DFT results

GGA-PBEsol gives Al2GaIn3As6 (Cm, No. 8) an average electron effective mass of 0.03 m_0.
GGA-PBEsol predicts that AuAgN2O6 (P2, No. 3) has an average electron effective mass of 1.65 m_0.
LDA gives In3GaAl2As5P (Cm) an average electron effective mass of 0.03 m_0.
TASK predicts that LiKRbSb (P-6m2, No. 187) has an average electron effective mass of 0.29 m_0.
r²SCAN gives ordered Ga0.25Al0.75Sb0.25P0.25As0.5 (Imm2, No. 44) (Imm2 site ordering, fraction of unlike pairs = 100%) an average electron effective mass of 0.17 m_0.
r²SCAN gives YbTlSe2 (P6_3/mmc, No. 194) (with the lattice vectors of CsYbSe2) an average electron effective mass of 1.05 m_0.
N12 predicts that C6Br6 (P2_1/c, No. 14) (-0.75% (100) biaxial strain) has an average electron effective mass of 0.66 m_0.
r²SCAN gives AlGa2As3 (Cm, No. 8) an average electron effective mass of 0.08 m_0.
mTASK predicts that NbLiO2 (P6_3/mmc, No. 194) (-1.5% uniaxial deformation along [1-100]) has an average electron effective mass of 1.33 m_0.
HSE predicts that ordered W0.75Mo0.25O3 (I4mm, No. 107) (P = 9 GPa) (remark: doubtful) has an average electron effective mass of 0.27 m_0.
GGA-PBEsol gives CdGePAs (I2_12_12_1, No. 24) (remark: doubtful: the gap is so narrow that the bands may be inverted) an average electron effective mass of 0.03 m_0.
rVV10 gives ordered Sn0.5Ge0.5Se0.5Te0.5 (R3m, No. 160) an average electron effective mass of 0.29 m_0.